- Fe3AuN (space group Pm-3m): PBE mean atomic volume 11.7 A^3/atom
- rhombohedral MgScAlO4 (space group R3m): r²SCAN mean atomic volume 10.8 A^3/atom